Calculated properties

## gaseous NbOCl3 in the saturated vapor over solid NbOCl3, chain structure, space group P-421m, 4 formula units per primitive cell
r2SCAN+rVV10//rev-vdW-DF2 results
remark: the same calculation in rev-vdW-DF2 missed its lab check on differences between like compounds; melting and decomposition are ignored; the crystal's vibrations may need more k-points
vapor mole fraction y$_{i}$ at P$_{sat}$ = 1 Torr: 1

## gaseous AlC4H12N in the saturated vapor over solid Al2(NEt2)2H4, molecular solid crystallizing in P21/c, primitive cell containing 2 formula units
PBE0-D4//rev-vdW-DF2 results
remark: the same calculation in rev-vdW-DF2 missed its lab check on differences between like compounds; melting and decomposition are ignored; this method overstates metal-organics' vapor pressures, on average over tenfold; a very soft mode may overstate the entropy and pressure
vapor mole fraction y$_{i}$ at P$_{sat}$ = 1 Torr: 1.5e-13

## gaseous InC4H12NO in the saturated vapor over solid In2(C2H6NO)2(Me)4 (C2H6NO has SMILES CN(C)[O-]), hypothetical molecular crystal isostructural with its gallium counterpart, space group P21/c, 2 formula units per primitive cell
PBE0-D4//rev-vdW-DF2 results
remark: the same calculation in rev-vdW-DF2 missed its lab check on differences between like compounds; melting and decomposition are ignored; this method overstates metal-organics' vapor pressures, on average over tenfold; the real compound may be bridged, and far less volatile
vapor mole fraction y$_{i}$ at P$_{sat}$ = 1 Torr: 7.2e-06

## gaseous IrF5 in the saturated vapor over solid Ir4F20, molecular crystal, space group P21/c, 2 formula units per primitive cell, hypothetical packing copied from the Rh analogue
PBE0-D4//rev-vdW-DF2 results
remark: the same calculation in rev-vdW-DF2 missed its lab check on differences between like compounds; melting and decomposition are ignored; the crystal's vibrations may need more k-points
vapor mole fraction y$_{i}$ at P$_{sat}$ = 1 Torr: 1.7e-14